When the Ni vacancy on Al/Ni-terminated D513 Ni2Al3(01-11) (most stable bulk-truncated termination) is calculated with DFT (r2SCAN) (remark: this method missed its lab check on pure metals' adatoms; a lower path may exist; this ideal face wouldn't be stable in equilibrium), the energy barrier to migration at right angles to [100] is 2.72 eV.
When the nickel vacancy on the Al/Ni-terminated (211) face of NiAl in the CsCl structure (bulk-terminated surface) is calculated with DFT (r2SCAN) (remark: this method missed its lab check on pure metals' adatoms), the hopping barrier along [01-1] is 1.69 eV and the diffusion activation energy Q = E_f + E_m along [01-1], stoichiometric crystal at 300 °C is 1.91 eV.